Relaxed structures from a DFT study of O on C's site next to S on C's site in SiC (P63mc)

They can include metastable forms and reference structures, such as a clean host or a free molecule. Learned potentials proposed many of the starting structures, and made any amorphous part.

A periodic cell (C198OSSi200, charge +2), relaxed in HSE06:
400
Lattice="15.3642 0 0 -7.6821 13.3058 0 0 0 20.1129" pbc="T T T"
Si -0.002 0.005 0.004
Si 3.078 0.04 0.019
Si -1.536 2.666 -0.001
Si 1.519 2.651 0.016
Si 1.541 7.977 -0.002
Si -6.137 10.67 0
Si -3.069 10.663 0.003
O 5.115 2.707 1.586
C 6.162 0.009 1.87
C 15.349 0.001 1.892
C 3.093 0.124 1.914
C 7.773 2.638 1.86
C 1.39 2.668 1.889
C 10.769 2.665 1.88
C 13.784 2.669 1.885
C -3.075 5.34 1.879
C -0.051 5.346 1.88
C 3.02 5.273 1.876
S 6.068 5.254 1.872
C 9.253 5.337 1.873
C -4.61 8.004 1.885
C -1.546 8.006 1.884
C 1.541 7.966 1.886
C 4.591 7.99 1.878
C 7.7 8.012 1.88
C 0.003 10.642 1.882
C 3.067 10.641 1.88
C 6.142 10.641 1.886
C -6.13 10.687 1.887
C -3.076 10.686 1.89
C 1.551 13.291 1.878
C 4.607 13.302 1.886
Si 6.284 1.739 2.478
Si 9.281 1.738 2.514
Si -0.081 1.766 2.526
Si 12.283 1.769 2.518
Si -1.563 4.44 2.518
Si 1.432 4.434 2.51
Si 10.791 4.437 2.515
Si -3.074 7.112 2.516
Si -0.018 7.11 2.517
Si 3.067 7.062 2.527
Si 9.234 7.114 2.526
Si 1.536 9.747 2.516
Si -4.605 9.783 2.519
Si -1.544 9.777 2.517
Si 4.592 9.777 2.517
Si 7.7 9.803 2.519
Si 0.017 12.407 2.515
Si 3.079 12.407 2.516
Si 6.139 12.415 2.52
Si -6.139 12.468 2.529
Si -3.083 12.466 2.529
Si 4.105 3.959 2.646
Si 7.899 4.327 2.582
Si 6.144 7.315 2.588
Si 2.881 1.895 2.678
C -0.037 1.768 4.418
C 6.113 1.785 4.352
C 9.212 1.766 4.402
C 12.274 1.768 4.408
C -1.552 4.433 4.409
C 1.51 4.421 4.406
C 4.577 4.372 4.413
C 7.695 4.424 4.415
C 10.751 4.434 4.405
C -3.079 7.099 4.407
C -0.01 7.095 4.407
C 3.069 7.076 4.411
C 6.138 7.099 4.421
C 9.214 7.096 4.411
C 1.532 9.75 4.405
C 4.601 9.749 4.406
C -4.615 9.762 4.408
C -1.544 9.762 4.407
C 7.676 9.754 4.408
C -6.163 12.413 4.417
C -3.09 12.427 4.415
C -0.007 12.418 4.402
C 3.066 12.411 4.406
C 6.134 12.411 4.41
C 3 1.735 4.526
Si 7.674 2.644 5.034
Si 10.749 2.658 5.036
Si 13.803 2.66 5.041
Si -0.021 5.322 5.036
Si 3.043 5.305 5.041
Si 6.125 5.299 5.007
Si 9.233 5.329 5.049
Si 12.286 5.326 5.035
Si -4.608 7.99 5.035
Si -1.543 7.987 5.032
Si 1.526 7.976 5.032
Si 4.587 7.983 5.048
Si 7.689 7.988 5.049
Si -3.079 10.646 5.034
Si -0.005 10.64 5.03
Si 3.064 10.64 5.034
Si 6.137 10.642 5.035
Si 9.212 10.642 5.037
Si -1.549 13.298 5.021
Si 1.533 13.296 5.033
Si 4.6 13.3 5.034
Si 7.664 13.301 5.041
Si 4.568 2.617 5.081
Si 1.48 2.654 5.081
Si -4.64 13.276 5.078
C 6.139 0.002 6.905
C 4.603 2.64 6.941
C 1.51 2.661 6.948
C 7.67 2.652 6.908
C 10.746 2.659 6.915
C 13.813 2.66 6.923
C -0.011 5.32 6.918
C 3.063 5.309 6.917
C 6.134 5.31 6.891
C 9.213 5.32 6.919
C 12.283 5.322 6.917
C -1.542 7.983 6.914
C 1.531 7.977 6.914
C 4.601 7.977 6.919
C 7.676 7.979 6.92
C 10.749 7.983 6.916
C -3.079 10.643 6.917
C -0.004 10.642 6.912
C 3.068 10.639 6.915
C 6.139 10.639 6.916
C 9.211 10.639 6.92
C -4.62 13.287 6.949
C 1.531 13.301 6.913
C 4.602 13.302 6.916
C 7.672 13.301 6.922
Si 7.677 0.878 7.546
Si 10.75 0.883 7.546
Si 6.137 3.539 7.549
Si 9.212 3.543 7.544
Si -1.544 6.211 7.548
Si 1.526 6.205 7.549
Si 4.6 6.201 7.542
Si 7.672 6.203 7.541
Si -3.076 8.87 7.547
Si -0.005 8.867 7.545
Si 3.064 8.867 7.549
Si 6.138 8.869 7.549
Si -1.541 11.528 7.542
Si 1.532 11.527 7.545
Si 4.603 11.528 7.547
Si 1.524 0.879 7.563
Si 4.601 0.868 7.564
Si 13.818 0.885 7.551
Si 3.058 3.538 7.559
Si 12.282 3.548 7.55
Si -0.02 3.55 7.564
Si 10.752 6.211 7.55
Si 9.215 8.868 7.551
Si -4.616 11.518 7.563
Si 7.675 11.527 7.551
C 1.531 0.883 9.448
C 4.607 0.879 9.447
C 7.678 0.884 9.433
C 10.751 0.885 9.434
C 13.823 0.886 9.44
C -0.009 3.549 9.448
C 3.068 3.543 9.443
C 6.143 3.546 9.434
C 9.213 3.545 9.431
C 12.286 3.548 9.437
C -1.541 6.209 9.437
C 1.532 6.206 9.437
C 4.606 6.204 9.43
C 7.675 6.205 9.429
C 10.751 6.209 9.436
C -3.075 8.869 9.436
C -0.003 8.868 9.434
C 3.069 8.867 9.435
C 6.141 8.868 9.436
C 9.215 8.868 9.438
C -4.613 11.523 9.447
C -1.539 11.53 9.432
C 1.534 11.529 9.433
C 4.606 11.529 9.435
C 7.678 11.529 9.439
Si 1.529 2.659 10.063
Si 4.606 2.656 10.059
Si 7.679 2.658 10.055
Si 10.752 2.659 10.055
Si 13.821 2.66 10.063
Si -0.006 5.323 10.062
Si 3.068 5.319 10.058
Si 6.142 5.319 10.055
Si 9.215 5.321 10.052
Si 12.288 5.322 10.058
Si -1.539 7.983 10.058
Si 1.533 7.981 10.058
Si 4.605 7.98 10.055
Si 7.678 7.981 10.054
Si 10.753 7.983 10.058
Si -3.074 10.641 10.061
Si -0.002 10.642 10.056
Si 3.07 10.642 10.056
Si 6.142 10.643 10.058
Si 9.214 10.641 10.063
Si -4.614 13.299 10.065
Si -1.537 13.3 10.061
Si 1.535 13.302 10.054
Si 4.606 13.303 10.058
Si 7.676 13.303 10.063
C -0.001 0 11.948
C 12.291 -0.001 11.942
C -1.537 2.661 11.946
C 1.535 2.661 11.947
C 4.61 2.66 11.943
C 7.683 2.659 11.938
C 10.756 2.66 11.938
C -3.072 5.323 11.942
C -0.001 5.324 11.946
C 3.072 5.321 11.942
C 6.145 5.322 11.939
C 9.219 5.323 11.937
C -4.608 7.985 11.942
C -1.536 7.984 11.943
C 1.536 7.982 11.943
C 4.608 7.982 11.94
C 7.682 7.984 11.939
C -6.146 10.645 11.946
C -3.071 10.644 11.945
C 0 10.643 11.941
C 3.072 10.643 11.941
C 6.145 10.644 11.942
C -4.61 13.304 11.948
C -1.535 13.303 11.944
C 1.537 13.303 11.938
Si 0 1.774 12.574
Si 3.071 1.773 12.569
Si 6.147 1.772 12.564
Si 9.223 1.771 12.561
Si 12.292 1.773 12.569
Si -1.537 4.435 12.571
Si 1.535 4.435 12.57
Si 4.609 4.435 12.565
Si 7.684 4.435 12.56
Si 10.757 4.435 12.563
Si -3.072 7.098 12.569
Si -0.001 7.097 12.571
Si 3.072 7.095 12.568
Si 6.146 7.098 12.562
Si 9.22 7.098 12.564
Si -4.608 9.759 12.571
Si -1.536 9.758 12.571
Si 1.537 9.757 12.568
Si 4.609 9.758 12.566
Si 7.682 9.76 12.568
Si -6.146 12.419 12.573
Si -3.072 12.418 12.571
Si 0.003 12.416 12.568
Si 3.074 12.417 12.567
Si 6.145 12.419 12.571
C 0.005 1.777 14.468
C 3.075 1.776 14.462
C 6.152 1.774 14.457
C 9.23 1.771 14.45
C 12.298 1.774 14.46
C -1.533 4.437 14.463
C 1.537 4.436 14.463
C 4.613 4.437 14.46
C 7.688 4.438 14.453
C 10.761 4.435 14.455
C -3.07 7.1 14.462
C 0.002 7.098 14.464
C 3.075 7.095 14.463
C 6.15 7.103 14.454
C 9.223 7.101 14.456
C -4.606 9.762 14.464
C -1.534 9.76 14.464
C 1.54 9.757 14.462
C 4.613 9.761 14.458
C 7.687 9.764 14.46
C -6.142 12.423 14.466
C -3.069 12.421 14.464
C 0.006 12.418 14.46
C 3.079 12.418 14.46
C 6.15 12.421 14.463
Si 0.004 0.003 15.084
Si 3.076 0.002 15.08
Si 6.153 -0.001 15.073
Si 12.296 0.001 15.08
Si -1.532 2.663 15.081
Si 1.541 2.664 15.084
Si 4.613 2.66 15.065
Si 7.698 2.658 15.054
Si 10.764 2.661 15.072
Si -3.068 5.325 15.077
Si 0.001 5.325 15.08
Si 3.072 5.319 15.074
Si 6.152 5.331 15.058
Si 9.229 5.325 15.063
Si -4.604 7.989 15.078
Si -1.534 7.987 15.081
Si 1.538 7.984 15.08
Si 4.612 7.989 15.069
Si 7.689 7.993 15.067
Si -3.07 10.648 15.083
Si 0.004 10.644 15.079
Si 3.077 10.645 15.078
Si 6.149 10.648 15.078
Si -6.14 10.65 15.083
Si 1.545 13.304 15.074
C 7.711 2.657 16.938
C 0.006 0.005 16.973
C 3.079 0.009 16.971
C 6.158 0 16.964
C 9.231 -0.001 16.963
C 12.299 0.002 16.968
C -1.528 2.664 16.97
C 1.547 2.666 16.981
C 4.622 2.661 16.959
C 10.769 2.662 16.96
C -3.066 5.327 16.965
C 0.002 5.325 16.969
C 3.073 5.314 16.97
C 6.157 5.336 16.956
C 9.235 5.327 16.952
C -4.603 7.992 16.968
C -1.533 7.99 16.97
C 1.542 7.982 16.969
C 4.613 7.992 16.958
C 7.692 8 16.957
C 0.007 10.645 16.968
C 3.079 10.646 16.967
C 6.151 10.649 16.968
C -6.137 10.657 16.974
C -3.069 10.653 16.973
Si 6.18 3.54 17.511
Si 7.715 6.232 17.546
Si 1.54 0.89 17.601
Si 4.622 0.88 17.576
Si 7.699 0.884 17.578
Si 10.766 0.889 17.59
Si 13.834 0.891 17.597
Si 3.086 3.541 17.598
Si 0.003 3.554 17.598
Si 9.241 3.553 17.571
Si 12.302 3.554 17.59
Si -1.533 6.217 17.592
Si 1.535 6.21 17.594
Si 4.595 6.223 17.553
Si 10.768 6.22 17.587
Si -3.067 8.88 17.597
Si 0.005 8.871 17.595
Si 3.074 8.875 17.59
Si 6.151 8.879 17.585
Si 9.23 8.886 17.593
Si -4.602 11.545 17.604
Si -1.527 11.53 17.591
Si 1.544 11.531 17.591
Si 4.614 11.535 17.594
Si 7.687 11.538 17.598
C 6.211 3.547 19.395
C 1.538 0.894 19.496
C 4.638 0.889 19.484
C 7.702 0.889 19.477
C 10.765 0.891 19.486
C 13.832 0.893 19.492
C 3.115 3.519 19.539
C 0.006 3.556 19.491
C 9.25 3.559 19.469
C 12.302 3.559 19.484
C -1.536 6.222 19.485
C 1.542 6.2 19.489
C 4.595 6.216 19.459
C 7.718 6.236 19.452
C 10.764 6.225 19.484
C -3.07 8.888 19.493
C 0.008 8.868 19.49
C 3.076 8.868 19.487
C 6.149 8.874 19.484
C 9.227 8.89 19.491
C -1.524 11.532 19.486
C 1.543 11.53 19.485
C 4.613 11.533 19.489
C 7.684 11.539 19.493
C -4.599 11.566 19.505
Si 6.167 5.335 19.805
Si 4.708 2.654 19.975
Si 12.298 0.001 20.111
Si 7.743 2.659 20.069
Si 10.779 2.663 20.102
Si -3.066 5.332 20.104
Si -0.01 5.33 20.107
Si 3.065 5.307 20.11
Si 9.245 5.327 20.089
Si -4.603 8 20.11
Si -1.536 7.995 20.11
Si 4.613 7.996 20.095
Si 7.691 8.011 20.095
Si 0.01 10.641 20.107
Si 3.077 10.645 20.105
Si 6.148 10.653 20.109
Si -1.509 13.296 20.092
Si 1.555 13.3 20.102

A periodic cell (C198OSSi200), relaxed in HSE06:
400
Lattice="15.3642 0 0 -7.6821 13.3058 0 0 0 20.1129" pbc="T T T"
Si 15.362 0 -0.001
Si -3.073 5.323 -0.002
Si -0.002 5.324 -0.001
Si -4.608 7.984 0
Si -1.536 7.985 -0.001
Si -6.146 10.644 -0.001
Si 6.144 10.645 -0.001
C 6.145 -0.001 1.879
C 9.217 0 1.879
C 12.289 0.002 1.885
C 15.362 0 1.885
C 1.532 2.663 1.88
C 4.607 2.66 1.878
C 7.683 2.66 1.878
C 10.754 2.663 1.88
C 13.824 2.662 1.885
C -3.074 5.323 1.886
C -0.002 5.324 1.886
C 3.069 5.324 1.881
C 6.145 5.324 1.879
C 9.22 5.322 1.88
C -4.61 7.984 1.887
C -1.537 7.984 1.886
C 1.535 7.985 1.885
C 4.606 7.986 1.881
C 7.684 7.986 1.881
C -6.146 10.645 1.885
C -3.073 10.645 1.885
C -0.001 10.646 1.883
C 3.071 10.646 1.883
C 6.144 10.646 1.885
C -4.611 13.303 1.88
Si -0.005 1.774 2.51
Si 3.065 1.771 2.498
Si 6.146 1.772 2.501
Si 9.222 1.772 2.503
Si 12.287 1.776 2.514
Si -1.538 4.436 2.513
Si 1.534 4.436 2.51
Si 4.606 4.437 2.498
Si 7.685 4.435 2.501
Si 10.754 4.435 2.513
Si -3.073 7.097 2.513
Si -0.001 7.098 2.513
Si 3.071 7.098 2.51
Si 6.145 7.104 2.498
Si 9.219 7.096 2.512
Si -4.61 9.758 2.513
Si -1.536 9.759 2.512
Si 1.535 9.759 2.512
Si 4.607 9.76 2.511
Si 7.681 9.759 2.512
Si -6.148 12.418 2.511
Si -3.073 12.419 2.51
Si 0 12.42 2.511
Si 3.071 12.42 2.512
Si 6.142 12.42 2.513
C -0.006 1.773 4.402
C 3.058 1.767 4.387
C 6.144 1.773 4.395
C 9.226 1.769 4.395
C 12.286 1.776 4.408
C -1.538 4.436 4.405
C 1.535 4.435 4.404
C 4.606 4.437 4.392
C 7.683 4.435 4.395
C 10.753 4.435 4.408
C -3.073 7.097 4.405
C 0 7.097 4.405
C 3.072 7.097 4.404
C 6.145 7.112 4.386
C 9.217 7.095 4.407
C -4.611 9.758 4.405
C -1.537 9.759 4.405
C 1.536 9.759 4.405
C 4.608 9.76 4.403
C 7.681 9.76 4.404
C -6.15 12.418 4.404
C -3.074 12.42 4.405
C -0.001 12.42 4.406
C 3.071 12.419 4.404
C 6.142 12.42 4.405
Si 6.145 -0.001 5.027
Si 12.288 0.001 5.029
Si 15.36 0 5.025
Si 1.527 2.659 5.019
Si 4.589 2.65 4.979
Si 7.697 2.651 4.995
Si 10.751 2.663 5.037
Si 13.823 2.661 5.025
Si -3.074 5.324 5.027
Si -0.003 5.324 5.025
Si 3.07 5.324 5.021
Si 6.146 5.345 4.977
Si 9.219 5.32 5.031
Si -4.609 7.984 5.026
Si -1.537 7.985 5.026
Si 1.535 7.985 5.026
Si 4.607 7.989 5.02
Si 7.683 7.988 5.021
Si -6.147 10.645 5.025
Si -3.074 10.644 5.026
Si -0.001 10.646 5.028
Si 3.072 10.646 5.026
Si 6.144 10.647 5.026
Si -4.614 13.302 5.021
Si 1.537 13.304 5.03
C 3.067 -0.001 6.911
C 6.144 0.002 6.919
C 9.219 0.001 6.915
C 12.288 0.001 6.914
C 15.36 -0.001 6.912
C 4.578 2.649 6.868
C 1.527 2.658 6.906
C 7.688 2.652 6.886
C 10.743 2.664 6.93
C 13.822 2.66 6.909
C -3.073 5.324 6.911
C 0 5.323 6.911
C 3.073 5.323 6.914
C 9.215 5.317 6.925
C 6.145 5.354 6.862
C -4.61 7.983 6.912
C -1.536 7.985 6.911
C 1.538 7.984 6.912
C 4.61 7.987 6.909
C 7.681 7.987 6.91
C -3.074 10.645 6.912
C 0.001 10.646 6.913
C 3.074 10.645 6.911
C 6.144 10.646 6.912
C 9.216 10.645 6.912
Si 6.128 3.56 7.269
Si 1.528 0.884 7.541
Si 4.603 0.877 7.534
Si 13.823 0.887 7.544
Si -0.011 3.549 7.537
Si 3.053 3.548 7.529
Si 12.29 3.551 7.546
Si -1.537 6.212 7.541
Si 1.533 6.212 7.542
Si 4.607 6.218 7.533
Si 7.689 6.219 7.535
Si 10.758 6.21 7.547
Si -3.072 8.87 7.542
Si 0 8.872 7.543
Si 3.073 8.874 7.541
Si 6.146 8.875 7.542
Si 9.221 8.872 7.541
Si -4.611 11.528 7.541
Si -1.537 11.528 7.546
Si 1.539 11.53 7.548
Si 4.608 11.533 7.545
Si 7.68 11.532 7.543
Si 7.686 0.879 7.566
Si 10.754 0.886 7.557
Si 9.205 3.546 7.584
C 7.705 0.818 9.441
C 1.526 0.882 9.436
C 4.588 0.86 9.438
C 10.763 0.882 9.447
C 13.827 0.887 9.436
C 3.021 3.546 9.426
S 6.161 3.53 9.386
C -0.016 3.553 9.427
C 12.309 3.558 9.427
C -1.53 6.215 9.43
C 1.539 6.209 9.433
C 4.601 6.232 9.437
C 7.699 6.235 9.436
C 10.764 6.216 9.433
C -3.068 8.869 9.431
C 0.003 8.868 9.432
C 3.074 8.869 9.433
C 6.149 8.873 9.435
C 9.228 8.875 9.433
C -4.614 11.519 9.434
C -1.54 11.521 9.434
C 1.553 11.502 9.434
C 4.612 11.53 9.437
C 7.682 11.529 9.436
C 9.232 3.556 9.491
Si 4.389 2.549 10.144
Si 1.485 2.655 10.06
Si 10.793 2.663 10.085
Si 13.824 2.663 10.059
Si -3.062 5.327 10.058
Si -0.002 5.326 10.056
Si 3.065 5.325 10.065
Si 9.241 5.332 10.086
Si 6.156 5.528 10.149
Si -4.6 7.986 10.062
Si -1.532 7.986 10.056
Si 1.538 7.985 10.057
Si 4.603 8.008 10.064
Si 7.699 8.01 10.065
Si -3.071 10.636 10.058
Si 0.005 10.64 10.058
Si 3.081 10.636 10.062
Si 6.145 10.647 10.061
Si 9.216 10.641 10.061
Si -4.637 13.275 10.065
Si -1.529 13.29 10.067
Si 1.562 13.262 10.087
Si 4.611 13.304 10.067
Si 7.671 13.301 10.062
Si 8.161 2.327 10.468
O 6.838 2.471 11.474
C -1.517 2.663 11.943
C 1.486 2.658 11.944
C 10.891 2.702 11.95
C -3.041 5.346 11.941
C 0.01 5.327 11.941
C 3.079 5.319 11.944
C 9.296 5.403 11.946
C -4.589 8.01 11.944
C -1.525 7.99 11.941
C 1.545 7.982 11.942
C 4.627 7.964 11.947
C 7.689 7.983 11.948
C -3.081 10.629 11.942
C 0.002 10.638 11.942
C 3.093 10.623 11.946
C 6.148 10.638 11.946
C 9.213 10.636 11.946
C 7.673 13.298 11.948
C 4.437 2.638 11.987
C 6.192 5.281 11.979
C -1.577 13.236 11.95
C 1.557 13.247 11.974
C -4.637 13.286 11.952
C 4.614 13.3 11.951
Si 9.31 1.844 12.423
Si 5.924 1.669 12.542
Si 2.962 1.746 12.609
Si -0.021 1.768 12.578
Si 12.333 1.774 12.584
Si -1.526 4.438 12.571
Si 1.532 4.432 12.575
Si 4.606 4.423 12.584
Si 7.854 4.407 12.615
Si 10.795 4.455 12.571
Si -3.06 7.11 12.57
Si 0.006 7.1 12.57
Si 3.079 7.095 12.573
Si 6.169 7.078 12.599
Si 9.247 7.131 12.579
Si 4.62 9.743 12.578
Si -4.607 9.759 12.575
Si -1.533 9.758 12.57
Si 1.543 9.758 12.57
Si 7.68 9.753 12.579
Si -6.166 12.401 12.579
Si -3.102 12.378 12.58
Si 0.01 12.41 12.581
Si 3.08 12.399 12.587
Si 6.14 12.41 12.577
C 6.138 1.782 14.407
C 9.219 1.782 14.395
C -0.006 1.77 14.47
C 3.049 1.764 14.485
C 12.3 1.769 14.471
C -1.533 4.435 14.464
C 1.538 4.432 14.466
C 4.614 4.437 14.468
C 10.762 4.445 14.461
C 7.693 4.467 14.5
C -3.067 7.102 14.464
C 0.003 7.098 14.463
C 3.076 7.095 14.464
C 6.15 7.101 14.477
C 9.229 7.111 14.469
C -4.608 9.762 14.467
C -1.536 9.76 14.463
C 1.539 9.759 14.463
C 4.612 9.754 14.468
C 7.682 9.756 14.469
C -6.153 12.413 14.469
C -3.082 12.417 14.468
C -0.002 12.418 14.466
C 3.082 12.414 14.473
C 6.146 12.413 14.468
Si 7.697 2.669 15.032
Si 6.146 0.001 15.07
Si 9.222 0.017 15.054
Si 1.522 2.66 15.098
Si 4.602 2.662 15.077
Si 10.747 2.66 15.055
Si 13.824 2.661 15.09
Si -3.07 5.326 15.083
Si 0 5.324 15.085
Si 3.074 5.322 15.086
Si 6.156 5.329 15.094
Si 9.229 5.337 15.093
Si -4.602 7.989 15.089
Si -1.533 7.986 15.084
Si 1.538 7.986 15.083
Si 4.611 7.984 15.09
Si 7.69 7.984 15.092
Si -3.072 10.644 15.089
Si 0.001 10.647 15.083
Si 3.075 10.646 15.087
Si 6.146 10.642 15.089
Si 9.217 10.641 15.09
Si -4.62 13.296 15.097
Si 4.611 13.304 15.09
Si 7.677 13.302 15.09
C 7.679 2.657 16.941
C 6.143 0.005 16.958
C 9.218 0.005 16.954
C 12.292 0 16.975
C 15.362 -0.001 16.975
C -1.537 2.663 16.975
C 1.531 2.662 16.979
C 4.608 2.658 16.962
C 10.752 2.662 16.954
C -3.07 5.325 16.97
C 0 5.324 16.971
C 3.072 5.322 16.971
C 6.142 5.323 16.978
C 9.226 5.328 16.978
C -4.605 7.986 16.975
C -1.534 7.985 16.972
C 1.537 7.984 16.97
C 4.609 7.983 16.975
C 7.684 7.984 16.976
C -6.147 10.643 16.975
C -3.072 10.645 16.973
C 0.001 10.646 16.969
C 3.074 10.644 16.972
C 6.145 10.644 16.975
C -4.614 13.302 16.978
Si 1.532 0.886 17.603
Si 4.608 0.886 17.594
Si 7.684 0.891 17.583
Si 10.752 0.89 17.589
Si 13.825 0.888 17.602
Si 3.072 3.548 17.596
Si 6.149 3.545 17.586
Si 9.216 3.546 17.582
Si 12.286 3.549 17.592
Si -0.005 3.551 17.603
Si -1.536 6.211 17.599
Si 1.536 6.211 17.598
Si 4.608 6.209 17.601
Si 7.684 6.208 17.598
Si 10.759 6.211 17.602
Si -3.07 8.872 17.601
Si 0.001 8.873 17.598
Si 3.072 8.872 17.599
Si 6.146 8.87 17.601
Si 9.221 8.87 17.602
Si -4.61 11.529 17.602
Si -1.535 11.535 17.592
Si 1.537 11.538 17.59
Si 4.608 11.533 17.6
Si 7.681 11.531 17.602
C 1.534 0.887 19.493
C 4.608 0.886 19.486
C 7.681 0.887 19.48
C 10.753 0.889 19.485
C 13.827 0.888 19.493
C 3.072 3.548 19.488
C 6.146 3.546 19.482
C 9.216 3.548 19.48
C 12.289 3.55 19.487
C -0.003 3.551 19.493
C -1.537 6.211 19.492
C 1.535 6.211 19.49
C 4.607 6.211 19.492
C 7.682 6.21 19.49
C 10.757 6.212 19.493
C -3.072 8.872 19.493
C 0 8.872 19.491
C 3.071 8.872 19.491
C 6.145 8.871 19.492
C 9.22 8.871 19.493
C -4.61 11.53 19.492
C -1.537 11.534 19.486
C 1.536 11.534 19.485
C 4.609 11.532 19.492
C 7.681 11.532 19.493
Si 6.146 0.001 20.104
Si 9.217 0.001 20.104
Si 12.288 0.002 20.109
Si 1.533 2.663 20.108
Si 4.609 2.661 20.103
Si 7.682 2.66 20.101
Si 10.753 2.662 20.104
Si 13.824 2.663 20.111
Si 3.071 5.323 20.107
Si 6.145 5.322 20.103
Si 9.219 5.322 20.105
Si 1.535 7.985 20.11
Si 4.607 7.985 20.109
Si 7.683 7.984 20.109
Si -3.072 10.646 20.11
Si 0 10.647 20.107
Si 3.071 10.647 20.109
Si -4.61 13.304 20.107
